Simulation summary

Ta adatom on free-standing monolayer 2H-WS₂
functional: HSE06
remark: the same atoms are lower as another defect; such sites, shapes and spins missed their lab check
out-of-plane height of Ta above the monolayer's outer atomic plane in the +1 charge state: 0.29 Å
atomic charge of Ta by Bader partitioning, total charge +1: 1.42 e
total spin moment, charge state 0: 1 μ_B
nearest-neighbor distance of the Ta atom (to S) in the 0 charge state: 2.32 Å
out-of-plane height of Ta above the monolayer's outer atomic plane in the 0 charge state: 0.23 Å
atomic charge of Ta by Bader partitioning, total charge 0: 1.32 e

cobalt cluster (n = 5) on a bare alpha-phase MoO₃(010) substrate, lowest-energy geometry found, no chemical reaction with the support
functional: rev-vdW-DF2
remark: the same calculation in r2SCAN+rVV10 missed its lab check; an atom lies within the surface; includes the cost of raising sunken adatoms to the surface; the flat form isn't level
Eb = [n E_adatom/slab − E_cluster/slab − (n − 1) E_slab]/n: -0.44 eV

Br diffusion along the coincidence interface of Rh(111) with Al-terminated α-Al2O3(0001), matched at 3:1 surface cells, rotated by 30°, Al2O3 strained by -2.2% and -2.2%
functional: PBEsol
remark: the same calculation in r2SCAN missed its lab check; an idealized interface; the cell's two interfaces act on each other across the thin layer
activation enthalpy of diffusion in the [-101] direction, including any defect formation enthalpy: 2.28 eV
activation enthalpy of diffusion in the [1-21] direction, including any defect formation enthalpy: 2.28 eV
activation energy in the easiest direction minus the bulk value: -1.04 eV
activation enthalpy of s·δ·Dgb relative to volume diffusion, lowest-energy direction: -2.47 eV

CH2NH adsorbed on Al/Ru-terminated RuAl(110)
functional: detailed balance with unit sticking on r2SCAN+rVV10//rev-vdW-DF2
remark: the same calculation in rev-vdW-DF2 missed its lab check on binding energies; the slab's lower magnetic state isn't used
lg(k_des/s⁻¹) at T = 200 °C: -5.2
lg(k_des/s⁻¹) at T = 300 °C: -1.2
lg(k_des/s⁻¹) at T = 400 °C: 1.5